Relaxed structures from a DFT study of Ta at the Σ7 (321)[-111] symmetric tilt grain boundary in fcc Ir

They can include metastable forms and reference structures, such as a clean host or a free molecule. Learned potentials proposed many of the starting structures, and made any amorphous part.

A periodic cell (Ir143Ta), relaxed in r2SCAN with the first 24 atoms held:
144
Lattice="8.8796 -4.1531 0 2.2199 8.3061 0 0 0 25.2326" pbc="T T T"
Ir 6.044 -2.515 0.535
Ir 3.824 1.638 0.535
Ir 1.605 5.791 0.535
Ir 3.997 -0.877 0.887
Ir 1.778 3.276 0.887
Ir 8.437 3.276 0.887
Ir 1.645 0.376 1.403
Ir 8.305 0.376 1.403
Ir 6.084 4.529 1.403
Ir 8.294 -2.226 1.959
Ir 6.074 1.927 1.959
Ir 3.854 6.08 1.959
Ir 4.964 -2.226 23.273
Ir 2.744 1.927 23.273
Ir 9.404 1.927 23.273
Ir 4.974 0.376 23.83
Ir 2.755 4.529 23.83
Ir 9.414 4.529 23.83
Ir 7.328 -0.877 24.346
Ir 5.107 3.276 24.346
Ir 2.888 7.429 24.346
Ir 0.495 1.638 24.697
Ir 7.154 1.638 24.697
Ir 4.934 5.791 24.697
Ir 6.111 -0.74 2.469
Ir 3.892 3.416 2.475
Ir 10.551 3.414 2.47
Ir 3.878 0.734 2.975
Ir 1.661 4.884 2.975
Ir 8.322 4.885 2.975
Ir 1.659 2.215 3.47
Ir 8.321 2.215 3.469
Ir 6.1 6.371 3.467
Ir 1.674 -0.439 3.995
Ir 8.332 -0.445 3.997
Ir 6.116 3.707 3.995
Ir 8.333 -3.115 4.508
Ir 6.11 1.035 4.504
Ir 3.897 5.191 4.507
Ir 6.121 -1.637 5.037
Ir 3.898 2.512 5.044
Ir 10.561 2.518 5.04
Ir 1.681 4 5.521
Ir 8.342 3.988 5.544
Ir 3.895 -0.16 5.55
Ir 1.667 1.327 6.044
Ir 8.33 1.323 6.033
Ir 6.114 5.482 6.027
Ir 8.35 -1.332 6.587
Ir 6.125 2.824 6.581
Ir 3.906 6.954 6.557
Ir 6.117 0.158 7.066
Ir 3.892 4.302 7.067
Ir 10.562 4.315 7.065
Ir 6.099 -2.521 7.555
Ir 3.892 1.638 7.576
Ir 1.68 5.782 7.567
Ir 3.903 -1.029 8.113
Ir 1.692 3.104 8.125
Ir 8.351 3.116 8.107
Ir 8.348 0.439 8.617
Ir 1.682 0.458 8.643
Ir 6.143 4.615 8.602
Ir 6.132 1.933 9.145
Ir 3.91 6.08 9.131
Ir 8.374 -2.214 9.169
Ir 6.167 -0.751 9.634
Ir 3.919 3.419 9.636
Ir 10.578 3.437 9.629
Ir 3.911 0.749 10.122
Ir 1.67 4.895 10.134
Ir 8.345 4.898 10.132
Ir 6.151 6.384 10.649
Ir 8.368 2.232 10.652
Ta 1.728 2.196 10.801
Ir 1.686 -0.429 11.182
Ir 8.37 -0.362 11.209
Ir 6.155 3.794 11.192
Ir 8.214 -3.285 11.723
Ir 6.003 0.856 11.729
Ir 3.757 4.99 11.745
Ir 6.177 -1.647 12.079
Ir 4.033 2.514 12.113
Ir 10.608 2.508 12.083
Ir 5.045 6.655 13.149
Ir 9.429 -1.617 13.196
Ir 7.257 2.514 13.151
Ir 2.606 0.883 13.454
Ir 9.307 0.896 13.532
Ir 7.098 5.033 13.505
Ir 4.995 -0.368 14.005
Ir 2.773 3.764 14.007
Ir 9.447 3.765 14.031
Ir 7.193 -1.934 14.596
Ir 5.016 2.222 14.601
Ir 2.786 6.377 14.573
Ir 0.525 0.747 15.098
Ir 7.19 0.739 15.097
Ir 4.974 4.893 15.089
Ir 2.758 -0.726 15.58
Ir 9.424 -0.729 15.621
Ir 7.209 3.419 15.594
Ir 4.972 -2.217 16.1
Ir 2.766 1.934 16.082
Ir 9.426 1.935 16.103
Ir 4.97 0.441 16.618
Ir 2.758 4.595 16.614
Ir 9.412 4.597 16.624
Ir 7.195 -1.037 17.131
Ir 4.982 3.118 17.128
Ir 2.762 7.266 17.127
Ir 0.535 1.637 17.665
Ir 7.195 1.638 17.665
Ir 4.974 5.792 17.66
Ir 2.756 0.159 18.167
Ir 9.418 0.162 18.178
Ir 7.197 4.313 18.169
Ir 4.989 -1.327 18.657
Ir 2.772 2.824 18.652
Ir 9.431 2.826 18.66
Ir 7.193 -2.824 19.203
Ir 4.974 1.328 19.199
Ir 2.755 5.481 19.2
Ir 0.549 -0.16 19.686
Ir 7.208 -0.159 19.689
Ir 4.988 3.996 19.684
Ir 9.431 -1.638 20.193
Ir 7.211 2.517 20.193
Ir 4.99 6.669 20.191
Ir 2.765 1.038 20.728
Ir 9.424 1.037 20.732
Ir 7.204 5.191 20.73
Ir 4.99 -0.443 21.236
Ir 2.771 3.709 21.234
Ir 9.431 3.709 21.238
Ir 7.201 -1.935 21.762
Ir 4.981 2.218 21.76
Ir 2.761 6.37 21.762
Ir 0.542 0.732 22.259
Ir 7.201 0.733 22.26
Ir 4.981 4.887 22.259
Ir 2.775 -0.741 22.761
Ir 9.436 -0.742 22.762
Ir 7.215 3.413 22.762

A periodic cell (Ir143Ta), relaxed in r2SCAN with the first 24 atoms held:
144
Lattice="8.8796 -4.1531 0 2.2199 8.3061 0 0 0 25.2326" pbc="T T T"
Ir 6.044 -2.515 0.535
Ir 3.824 1.638 0.535
Ir 1.605 5.791 0.535
Ir 3.997 -0.877 0.887
Ir 1.778 3.276 0.887
Ir 8.437 3.276 0.887
Ir 1.645 0.376 1.403
Ir 8.305 0.376 1.403
Ir 6.084 4.529 1.403
Ir 8.294 -2.226 1.959
Ir 6.074 1.927 1.959
Ir 3.854 6.08 1.959
Ir 4.964 -2.226 23.273
Ir 2.744 1.927 23.273
Ir 9.404 1.927 23.273
Ir 4.974 0.376 23.83
Ir 2.755 4.529 23.83
Ir 9.414 4.529 23.83
Ir 7.328 -0.877 24.346
Ir 5.107 3.276 24.346
Ir 2.888 7.429 24.346
Ir 0.495 1.638 24.697
Ir 7.154 1.638 24.697
Ir 4.934 5.791 24.697
Ir 6.109 -0.739 2.469
Ir 3.888 3.415 2.469
Ir 10.547 3.413 2.469
Ir 3.876 0.732 2.974
Ir 1.658 4.884 2.975
Ir 8.314 4.886 2.972
Ir 1.656 2.219 3.469
Ir 8.315 2.219 3.468
Ir 6.095 6.375 3.476
Ir 1.666 -0.444 3.997
Ir 8.329 -0.441 3.993
Ir 6.106 3.714 3.996
Ir 8.322 -3.115 4.498
Ir 6.103 1.039 4.5
Ir 3.883 5.189 4.508
Ir 6.112 -1.639 5.038
Ir 3.891 2.519 5.037
Ir 10.549 2.516 5.036
Ir 8.329 3.993 5.543
Ir 3.894 -0.156 5.552
Ir 1.672 3.994 5.554
Ir 1.656 1.331 6.032
Ir 8.318 1.33 6.026
Ir 6.096 5.48 6.036
Ir 8.337 -1.332 6.571
Ir 6.111 2.826 6.578
Ir 3.897 6.985 6.565
Ir 6.104 0.159 7.058
Ir 3.88 4.316 7.077
Ir 10.544 4.314 7.057
Ir 6.1 -2.519 7.568
Ir 3.873 1.62 7.554
Ir 1.665 5.793 7.566
Ir 3.888 -1.048 8.111
Ir 1.677 3.124 8.117
Ir 8.328 3.116 8.103
Ir 1.67 0.449 8.618
Ir 8.304 0.441 8.589
Ir 6.097 4.593 8.623
Ir 8.344 -2.215 9.131
Ir 6.104 1.936 9.131
Ir 3.908 6.094 9.169
Ir 6.131 -0.728 9.624
Ir 10.559 3.422 9.627
Ir 3.899 3.446 9.671
Ir 3.889 0.739 10.13
Ir 1.674 4.915 10.139
Ir 8.322 4.9 10.137
Ir 8.35 2.218 10.631
Ir 1.714 2.244 10.681
Ir 6.131 6.369 10.662
Ir 1.685 -0.375 11.208
Ir 8.369 -0.382 11.202
Ir 6.127 3.772 11.196
Ir 8.234 -3.226 11.69
Ir 6.034 0.886 11.694
Ta 3.687 5.001 11.896
Ir 6.173 -1.629 12.07
Ir 3.966 2.449 12.103
Ir 10.542 2.568 12.057
Ir 7.289 2.517 13.148
Ir 5.106 6.712 13.137
Ir 9.486 -1.63 13.163
Ir 9.353 0.891 13.523
Ir 7.114 5.035 13.492
Ir 2.652 0.901 13.564
Ir 5.055 -0.353 14.014
Ir 9.455 3.785 14.041
Ir 2.785 3.71 14.073
Ir 2.808 6.364 14.509
Ir 7.243 -1.924 14.577
Ir 5.031 2.224 14.582
Ir 0.545 0.738 15.108
Ir 7.229 0.744 15.089
Ir 4.99 4.9 15.065
Ir 2.784 -0.737 15.604
Ir 9.44 -0.743 15.61
Ir 7.223 3.426 15.589
Ir 5 -2.217 16.089
Ir 2.781 1.907 16.139
Ir 9.451 1.936 16.087
Ir 5.001 0.444 16.619
Ir 2.776 4.597 16.615
Ir 9.431 4.598 16.627
Ir 7.214 -1.04 17.129
Ir 4.999 3.122 17.124
Ir 2.783 7.26 17.126
Ir 0.55 1.633 17.672
Ir 7.213 1.64 17.659
Ir 4.987 5.787 17.66
Ir 2.774 0.151 18.181
Ir 9.433 0.162 18.169
Ir 7.21 4.313 18.169
Ir 5.004 -1.329 18.654
Ir 2.785 2.828 18.661
Ir 9.444 2.824 18.651
Ir 7.206 -2.826 19.203
Ir 4.991 1.33 19.2
Ir 2.767 5.48 19.203
Ir 0.559 -0.163 19.688
Ir 7.22 -0.158 19.684
Ir 4.998 3.993 19.689
Ir 9.44 -1.636 20.195
Ir 7.221 2.517 20.191
Ir 5.002 6.666 20.192
Ir 2.775 1.038 20.729
Ir 9.433 1.038 20.729
Ir 7.211 5.191 20.73
Ir 4.999 -0.443 21.236
Ir 2.778 3.71 21.241
Ir 9.438 3.709 21.237
Ir 7.207 -1.935 21.762
Ir 4.987 2.217 21.763
Ir 2.766 6.37 21.764
Ir 0.547 0.733 22.256
Ir 7.207 0.734 22.258
Ir 4.986 4.885 22.259
Ir 2.779 -0.742 22.76
Ir 9.438 -0.74 22.763
Ir 7.218 3.412 22.761

A periodic cell (Ir143Ta), relaxed in r2SCAN with the first 24 atoms held:
144
Lattice="8.8796 -4.1531 0 2.2199 8.3061 0 0 0 25.2326" pbc="T T T"
Ir 6.044 -2.515 0.535
Ir 3.824 1.638 0.535
Ir 1.605 5.791 0.535
Ir 3.997 -0.877 0.887
Ir 1.778 3.276 0.887
Ir 8.437 3.276 0.887
Ir 1.645 0.376 1.403
Ir 8.305 0.376 1.403
Ir 6.084 4.529 1.403
Ir 8.294 -2.226 1.959
Ir 6.074 1.927 1.959
Ir 3.854 6.08 1.959
Ir 4.964 -2.226 23.273
Ir 2.744 1.927 23.273
Ir 9.404 1.927 23.273
Ir 4.974 0.376 23.83
Ir 2.755 4.529 23.83
Ir 9.414 4.529 23.83
Ir 7.328 -0.877 24.346
Ir 5.107 3.276 24.346
Ir 2.888 7.429 24.346
Ir 0.495 1.638 24.697
Ir 7.154 1.638 24.697
Ir 4.934 5.791 24.697
Ir 6.107 -0.741 2.473
Ir 3.888 3.41 2.47
Ir 10.548 3.416 2.469
Ir 3.878 0.732 2.976
Ir 1.667 4.886 2.977
Ir 8.319 4.888 2.978
Ir 1.654 2.215 3.475
Ir 8.315 2.219 3.468
Ir 6.095 6.372 3.47
Ir 1.664 -0.441 4
Ir 8.335 -0.43 3.966
Ir 6.111 3.707 3.996
Ir 8.32 -3.113 4.508
Ir 6.104 1.035 4.509
Ir 3.884 5.188 4.502
Ir 6.108 -1.638 5.045
Ir 3.889 2.513 5.048
Ir 10.546 2.495 5.025
Ir 8.332 3.994 5.546
Ir 3.89 -0.16 5.555
Ir 1.668 3.987 5.554
Ir 1.653 1.328 6.038
Ir 8.319 1.327 6.037
Ir 6.076 5.478 6.019
Ir 8.332 -1.33 6.589
Ir 6.12 2.826 6.586
Ir 3.892 6.979 6.582
Ir 6.105 0.158 7.071
Ir 3.901 4.325 7.06
Ir 10.545 4.317 7.066
Ir 6.112 -2.514 7.582
Ir 3.88 1.634 7.579
Ir 1.657 5.789 7.574
Ir 3.91 -1.05 8.11
Ir 1.661 3.112 8.116
Ir 8.329 3.145 8.108
Ir 1.656 0.437 8.617
Ir 8.322 0.452 8.62
Ir 6.104 4.598 8.621
Ir 3.893 6.087 9.143
Ta 8.329 -2.215 9.164
Ir 6.111 1.939 9.151
Ir 3.89 3.423 9.641
Ir 10.544 3.411 9.632
Ir 6.114 -0.734 9.653
Ir 3.86 0.761 10.147
Ir 1.656 4.868 10.166
Ir 8.318 4.895 10.15
Ir 1.689 2.221 10.675
Ir 8.357 2.231 10.656
Ir 6.133 6.377 10.66
Ir 1.692 -0.381 11.215
Ir 8.332 -0.375 11.217
Ir 6.114 3.767 11.227
Ir 8.272 -3.246 11.727
Ir 3.771 5.034 11.728
Ir 5.972 0.864 11.75
Ir 6.172 -1.647 12.091
Ir 3.964 2.525 12.099
Ir 10.605 2.524 12.078
Ir 7.287 2.502 13.148
Ir 9.51 -1.616 13.169
Ir 5.063 6.666 13.156
Ir 2.669 0.879 13.503
Ir 7.104 5.018 13.504
Ir 9.361 0.912 13.554
Ir 5.021 -0.378 14.027
Ir 2.808 3.775 14.034
Ir 9.452 3.756 14.037
Ir 7.254 -1.93 14.575
Ir 5.035 2.223 14.579
Ir 2.81 6.38 14.574
Ir 0.555 0.742 15.089
Ir 7.221 0.736 15.093
Ir 5 4.895 15.097
Ir 2.788 -0.734 15.594
Ir 9.451 -0.739 15.608
Ir 7.223 3.417 15.596
Ir 5.01 -2.22 16.092
Ir 2.79 1.932 16.093
Ir 9.447 1.933 16.105
Ir 4.999 0.443 16.619
Ir 2.78 4.596 16.622
Ir 9.436 4.598 16.618
Ir 7.221 -1.041 17.125
Ir 5.001 3.112 17.125
Ir 2.784 7.269 17.124
Ir 0.554 1.636 17.667
Ir 7.213 1.636 17.665
Ir 4.994 5.79 17.664
Ir 2.775 0.158 18.169
Ir 9.435 0.161 18.174
Ir 7.215 4.311 18.169
Ir 5.008 -1.329 18.654
Ir 2.787 2.823 18.655
Ir 9.447 2.824 18.654
Ir 7.209 -2.827 19.201
Ir 4.99 1.326 19.2
Ir 2.771 5.481 19.202
Ir 0.562 -0.161 19.686
Ir 7.222 -0.16 19.686
Ir 5.002 3.993 19.685
Ir 9.443 -1.639 20.193
Ir 7.223 2.515 20.192
Ir 5.003 6.667 20.192
Ir 2.775 1.037 20.728
Ir 9.435 1.038 20.73
Ir 7.215 5.19 20.729
Ir 4.999 -0.445 21.235
Ir 2.78 3.708 21.236
Ir 9.439 3.709 21.238
Ir 7.207 -1.936 21.763
Ir 4.988 2.217 21.762
Ir 2.768 6.37 21.763
Ir 0.549 0.732 22.258
Ir 7.207 0.733 22.258
Ir 4.987 4.886 22.258
Ir 2.779 -0.741 22.762
Ir 9.439 -0.743 22.76
Ir 7.219 3.412 22.762

A periodic cell (Ir143Ta), relaxed in r2SCAN with the first 24 atoms held:
144
Lattice="8.8796 -4.1531 0 2.2199 8.3061 0 0 0 25.2326" pbc="T T T"
Ir 6.044 -2.515 0.535
Ir 3.824 1.638 0.535
Ir 1.605 5.791 0.535
Ir 3.997 -0.877 0.887
Ir 1.778 3.276 0.887
Ir 8.437 3.276 0.887
Ir 1.645 0.376 1.403
Ir 8.305 0.376 1.403
Ir 6.084 4.529 1.403
Ir 8.294 -2.226 1.959
Ir 6.074 1.927 1.959
Ir 3.854 6.08 1.959
Ir 4.964 -2.226 23.273
Ir 2.744 1.927 23.273
Ir 9.404 1.927 23.273
Ir 4.974 0.376 23.83
Ir 2.755 4.529 23.83
Ir 9.414 4.529 23.83
Ir 7.328 -0.877 24.346
Ir 5.107 3.276 24.346
Ir 2.888 7.429 24.346
Ir 0.495 1.638 24.697
Ir 7.154 1.638 24.697
Ir 4.934 5.791 24.697
Ir 6.108 -0.742 2.469
Ir 3.89 3.415 2.468
Ir 10.548 3.413 2.471
Ir 3.879 0.73 2.974
Ir 1.658 4.889 2.974
Ir 8.316 4.885 2.976
Ir 1.663 2.22 3.472
Ir 8.319 2.219 3.475
Ir 6.098 6.37 3.473
Ir 1.669 -0.444 4
Ir 8.329 -0.443 3.999
Ir 6.109 3.712 3.994
Ir 8.328 -3.109 4.486
Ir 6.106 1.033 4.502
Ir 3.884 5.192 4.508
Ir 6.117 -1.64 5.047
Ir 3.899 2.516 5.038
Ir 10.553 2.516 5.043
Ir 1.671 3.976 5.533
Ir 3.893 -0.161 5.553
Ir 8.333 3.994 5.552
Ir 1.66 1.328 6.03
Ir 8.324 1.331 6.035
Ir 6.101 5.481 6.038
Ir 8.342 -1.327 6.587
Ir 6.099 2.82 6.559
Ir 3.896 6.98 6.583
Ir 6.113 0.159 7.068
Ir 3.884 4.317 7.063
Ir 10.549 4.311 7.075
Ir 6.108 -2.52 7.577
Ir 3.901 1.65 7.564
Ir 1.663 5.792 7.578
Ir 3.895 -1.04 8.114
Ir 1.671 3.114 8.111
Ir 8.332 3.116 8.121
Ir 1.671 0.444 8.613
Ir 8.33 0.478 8.616
Ir 6.131 4.581 8.613
Ir 6.123 1.937 9.144
Ir 3.888 6.089 9.136
Ir 8.342 -2.219 9.157
Ir 3.904 3.422 9.636
Ir 6.122 -0.731 9.653
Ta 10.574 3.432 9.685
Ir 3.894 0.752 10.129
Ir 1.668 4.894 10.14
Ir 8.324 4.906 10.132
Ir 1.699 2.208 10.658
Ir 8.362 2.215 10.666
Ir 6.104 6.392 10.672
Ir 1.72 -0.365 11.206
Ir 8.341 -0.386 11.21
Ir 6.135 3.774 11.204
Ir 3.782 5.035 11.717
Ir 8.168 -3.314 11.798
Ir 5.954 0.844 11.767
Ir 6.15 -1.652 12.089
Ir 3.944 2.517 12.08
Ir 10.633 2.477 12.134
Ir 9.515 -1.652 13.14
Ir 7.265 2.507 13.146
Ir 5.045 6.666 13.169
Ir 9.273 0.842 13.484
Ir 2.67 0.882 13.521
Ir 7.084 5.019 13.505
Ir 5.009 -0.384 14.031
Ir 2.792 3.792 14.017
Ir 9.442 3.769 14.033
Ir 7.247 -1.93 14.573
Ir 5.014 2.224 14.574
Ir 2.819 6.385 14.616
Ir 0.549 0.742 15.088
Ir 7.2 0.742 15.1
Ir 4.986 4.886 15.099
Ir 2.785 -0.732 15.604
Ir 9.439 -0.729 15.585
Ir 7.221 3.416 15.593
Ir 5.004 -2.221 16.09
Ir 2.779 1.94 16.099
Ir 9.443 1.932 16.091
Ir 4.988 0.442 16.621
Ir 2.766 4.596 16.619
Ir 9.43 4.595 16.618
Ir 7.215 -1.039 17.126
Ir 4.994 3.112 17.126
Ir 2.774 7.272 17.132
Ir 0.546 1.639 17.661
Ir 7.208 1.637 17.663
Ir 4.989 5.789 17.665
Ir 2.768 0.161 18.173
Ir 9.427 0.157 18.168
Ir 7.208 4.309 18.169
Ir 5.001 -1.33 18.654
Ir 2.781 2.825 18.656
Ir 9.441 2.825 18.656
Ir 7.204 -2.825 19.2
Ir 4.985 1.327 19.201
Ir 2.764 5.481 19.201
Ir 0.557 -0.158 19.688
Ir 7.217 -0.16 19.686
Ir 4.997 3.992 19.686
Ir 9.439 -1.638 20.191
Ir 7.219 2.515 20.192
Ir 4.999 6.668 20.192
Ir 2.772 1.037 20.731
Ir 9.431 1.037 20.728
Ir 7.211 5.19 20.728
Ir 4.996 -0.445 21.237
Ir 2.776 3.709 21.237
Ir 9.435 3.709 21.235
Ir 7.205 -1.936 21.762
Ir 4.986 2.217 21.762
Ir 2.765 6.371 21.761
Ir 0.545 0.734 22.259
Ir 7.206 0.732 22.258
Ir 4.987 4.886 22.258
Ir 2.778 -0.741 22.761
Ir 9.438 -0.741 22.762
Ir 7.217 3.412 22.762

A periodic cell (Ir143Ta), relaxed in r2SCAN with the first 24 atoms held:
144
Lattice="8.8796 -4.1531 0 2.2199 8.3061 0 0 0 25.2326" pbc="T T T"
Ir 6.044 -2.515 0.535
Ir 3.824 1.638 0.535
Ir 1.605 5.791 0.535
Ir 3.997 -0.877 0.887
Ir 1.778 3.276 0.887
Ir 8.437 3.276 0.887
Ir 1.645 0.376 1.403
Ir 8.305 0.376 1.403
Ir 6.084 4.529 1.403
Ir 8.294 -2.226 1.959
Ir 6.074 1.927 1.959
Ir 3.854 6.08 1.959
Ir 4.964 -2.226 23.273
Ir 2.744 1.927 23.273
Ir 9.404 1.927 23.273
Ir 4.974 0.376 23.83
Ir 2.755 4.529 23.83
Ir 9.414 4.529 23.83
Ir 7.328 -0.877 24.346
Ir 5.107 3.276 24.346
Ir 2.888 7.429 24.346
Ir 0.495 1.638 24.697
Ir 7.154 1.638 24.697
Ir 4.934 5.791 24.697
Ir 6.109 -0.742 2.469
Ir 3.888 3.411 2.474
Ir 10.547 3.41 2.475
Ir 3.877 0.73 2.974
Ir 1.657 4.879 2.976
Ir 8.315 4.883 2.976
Ir 1.656 2.215 3.468
Ir 8.314 2.213 3.471
Ir 6.096 6.366 3.473
Ir 1.675 -0.444 4
Ir 8.331 -0.444 3.999
Ir 6.109 3.706 3.998
Ir 8.323 -3.118 4.504
Ir 6.103 1.033 4.501
Ir 3.88 5.184 4.508
Ir 6.114 -1.647 5.039
Ir 3.89 2.511 5.045
Ir 10.554 2.521 5.01
Ir 3.896 -0.167 5.548
Ir 1.669 3.99 5.556
Ir 8.334 3.981 5.553
Ir 1.656 1.309 6.023
Ir 8.319 1.319 6.042
Ir 6.096 5.471 6.036
Ir 8.34 -1.336 6.576
Ir 6.119 2.814 6.587
Ir 3.894 6.962 6.586
Ir 6.089 0.145 7.053
Ir 3.883 4.298 7.067
Ir 10.548 4.301 7.071
Ir 6.106 -2.526 7.572
Ir 3.879 1.626 7.57
Ir 1.663 5.774 7.591
Ir 3.908 -1.036 8.1
Ir 1.672 3.123 8.127
Ir 8.338 3.102 8.116
Ir 1.67 0.433 8.614
Ir 8.334 0.445 8.623
Ir 6.106 4.582 8.62
Ir 8.332 -2.207 9.13
Ir 6.138 1.913 9.142
Ir 3.887 6.064 9.124
Ir 6.114 -0.74 9.642
Ir 3.894 3.401 9.644
Ir 10.564 3.394 9.649
Ir 3.888 0.731 10.136
Ir 8.322 4.885 10.135
Ta 1.675 4.886 10.247
Ir 1.673 2.193 10.671
Ir 8.349 2.224 10.672
Ir 6.129 6.364 10.657
Ir 1.705 -0.441 11.196
Ir 8.34 -0.409 11.214
Ir 6.122 3.771 11.213
Ir 8.224 -3.236 11.693
Ir 5.993 0.858 11.731
Ir 3.82 5.02 11.747
Ir 6.149 -1.663 12.089
Ir 3.945 2.504 12.077
Ir 10.655 2.574 12.132
Ir 9.504 -1.643 13.165
Ir 7.275 2.517 13.151
Ir 5.065 6.701 13.173
Ir 2.67 0.9 13.528
Ir 9.328 0.877 13.478
Ir 7.083 5.026 13.502
Ir 5.022 -0.365 14.027
Ir 2.801 3.786 14.021
Ir 9.431 3.791 14.046
Ir 7.247 -1.916 14.58
Ir 5.025 2.233 14.574
Ir 2.814 6.391 14.588
Ir 0.545 0.747 15.094
Ir 7.217 0.749 15.087
Ir 4.987 4.905 15.096
Ir 2.783 -0.721 15.607
Ir 9.441 -0.719 15.591
Ir 7.213 3.429 15.595
Ir 5.003 -2.21 16.093
Ir 2.783 1.944 16.097
Ir 9.444 1.945 16.085
Ir 4.995 0.453 16.62
Ir 2.768 4.602 16.619
Ir 9.431 4.606 16.622
Ir 7.217 -1.028 17.125
Ir 4.996 3.123 17.127
Ir 2.776 7.275 17.129
Ir 0.549 1.646 17.663
Ir 7.21 1.645 17.662
Ir 4.989 5.797 17.666
Ir 2.772 0.166 18.172
Ir 9.43 0.167 18.17
Ir 7.21 4.318 18.169
Ir 5.004 -1.322 18.654
Ir 2.782 2.83 18.655
Ir 9.443 2.831 18.653
Ir 7.205 -2.819 19.201
Ir 4.987 1.334 19.201
Ir 2.766 5.485 19.201
Ir 0.559 -0.154 19.686
Ir 7.218 -0.154 19.685
Ir 4.997 3.997 19.686
Ir 9.44 -1.634 20.192
Ir 7.22 2.52 20.192
Ir 5 6.673 20.193
Ir 2.773 1.042 20.73
Ir 9.432 1.041 20.729
Ir 7.213 5.194 20.728
Ir 4.997 -0.441 21.236
Ir 2.777 3.713 21.237
Ir 9.437 3.712 21.235
Ir 7.205 -1.932 21.763
Ir 4.986 2.22 21.762
Ir 2.766 6.373 21.763
Ir 0.546 0.735 22.258
Ir 7.206 0.735 22.258
Ir 4.986 4.888 22.258
Ir 2.778 -0.74 22.762
Ir 9.438 -0.74 22.762
Ir 7.218 3.413 22.761

A periodic cell (Ir143Ta), relaxed in r2SCAN with the first 24 atoms held:
144
Lattice="8.8796 -4.1531 0 2.2199 8.3061 0 0 0 25.2326" pbc="T T T"
Ir 6.044 -2.515 0.535
Ir 3.824 1.638 0.535
Ir 1.605 5.791 0.535
Ir 3.997 -0.877 0.887
Ir 1.778 3.276 0.887
Ir 8.437 3.276 0.887
Ir 1.645 0.376 1.403
Ir 8.305 0.376 1.403
Ir 6.084 4.529 1.403
Ir 8.294 -2.226 1.959
Ir 6.074 1.927 1.959
Ir 3.854 6.08 1.959
Ir 4.964 -2.226 23.273
Ir 2.744 1.927 23.273
Ir 9.404 1.927 23.273
Ir 4.974 0.376 23.83
Ir 2.755 4.529 23.83
Ir 9.414 4.529 23.83
Ir 7.328 -0.877 24.346
Ir 5.107 3.276 24.346
Ir 2.888 7.429 24.346
Ir 0.495 1.638 24.697
Ir 7.154 1.638 24.697
Ir 4.934 5.791 24.697
Ir 6.106 -0.739 2.471
Ir 3.885 3.416 2.47
Ir 10.546 3.416 2.47
Ir 3.876 0.737 2.974
Ir 1.654 4.891 2.978
Ir 8.314 4.89 2.974
Ir 1.652 2.223 3.472
Ir 8.31 2.221 3.468
Ir 6.093 6.375 3.471
Ir 1.662 -0.435 3.994
Ir 8.321 -0.438 3.996
Ir 6.1 3.715 3.997
Ir 8.316 -3.105 4.5
Ir 6.093 1.042 4.506
Ir 3.877 5.195 4.502
Ir 6.105 -1.627 5.045
Ir 3.883 2.523 5.04
Ir 10.55 2.526 5.041
Ir 3.882 -0.15 5.542
Ir 8.32 4.006 5.54
Ir 1.658 4.002 5.551
Ir 1.645 1.34 6.036
Ir 8.312 1.346 6.006
Ir 6.09 5.487 6.032
Ir 8.325 -1.317 6.589
Ir 6.112 2.831 6.583
Ir 3.887 6.989 6.575
Ir 10.531 4.312 7.05
Ir 6.096 0.171 7.072
Ir 3.874 4.321 7.064
Ir 6.093 -2.496 7.572
Ir 3.871 1.648 7.57
Ir 1.647 5.802 7.571
Ir 3.855 -1.028 8.091
Ir 1.654 3.128 8.113
Ir 8.324 3.131 8.1
Ir 1.639 0.46 8.618
Ir 8.303 0.452 8.637
Ir 6.094 4.609 8.616
Ir 3.894 6.112 9.127
Ir 8.317 -2.185 9.167
Ir 6.106 1.946 9.152
Ir 3.884 3.43 9.637
Ir 10.54 3.436 9.637
Ir 6.103 -0.707 9.658
Ir 3.868 0.751 10.123
Ir 1.646 4.902 10.133
Ir 8.313 4.945 10.128
Ir 8.351 2.263 10.636
Ir 6.108 6.387 10.648
Ir 1.659 2.248 10.661
Ir 1.689 -0.367 11.223
Ir 6.122 3.781 11.22
Ta 8.328 -0.313 11.301
Ir 8.202 -3.265 11.736
Ir 3.766 5.051 11.716
Ir 5.884 0.845 11.788
Ir 6.13 -1.664 12.09
Ir 3.91 2.548 12.075
Ir 10.604 2.514 12.069
Ir 7.307 2.457 13.13
Ir 9.546 -1.631 13.175
Ir 5.078 6.645 13.152
Ir 2.688 0.852 13.493
Ir 7.103 4.967 13.508
Ir 9.392 0.9 13.576
Ir 5.024 -0.398 14.044
Ir 9.47 3.748 14.025
Ir 2.82 3.771 14.047
Ir 7.276 -1.94 14.564
Ir 5.046 2.204 14.563
Ir 2.825 6.372 14.577
Ir 0.569 0.712 15.097
Ir 7.239 0.72 15.1
Ir 5.014 4.882 15.102
Ir 9.461 -0.751 15.611
Ir 2.805 -0.748 15.596
Ir 7.24 3.394 15.593
Ir 5.027 -2.237 16.092
Ir 2.801 1.919 16.087
Ir 9.458 1.928 16.135
Ir 5.01 0.429 16.625
Ir 2.793 4.584 16.626
Ir 9.449 4.586 16.615
Ir 7.235 -1.055 17.123
Ir 5.011 3.096 17.121
Ir 2.795 7.255 17.13
Ir 0.564 1.621 17.668
Ir 7.222 1.625 17.665
Ir 5.006 5.779 17.665
Ir 2.785 0.148 18.17
Ir 9.443 0.148 18.182
Ir 7.222 4.298 18.169
Ir 5.017 -1.34 18.655
Ir 2.795 2.813 18.655
Ir 9.454 2.818 18.662
Ir 7.217 -2.836 19.201
Ir 4.997 1.318 19.204
Ir 2.78 5.474 19.204
Ir 0.569 -0.169 19.689
Ir 7.227 -0.17 19.687
Ir 5.008 3.984 19.684
Ir 9.449 -1.647 20.194
Ir 7.228 2.508 20.193
Ir 5.01 6.661 20.194
Ir 2.78 1.031 20.73
Ir 9.442 1.032 20.733
Ir 7.22 5.184 20.727
Ir 5.004 -0.45 21.236
Ir 2.785 3.702 21.236
Ir 9.443 3.703 21.238
Ir 7.211 -1.941 21.762
Ir 4.991 2.213 21.763
Ir 2.772 6.366 21.765
Ir 0.551 0.729 22.258
Ir 7.21 0.73 22.258
Ir 4.99 4.883 22.257
Ir 2.782 -0.744 22.763
Ir 9.441 -0.745 22.761
Ir 7.221 3.41 22.762
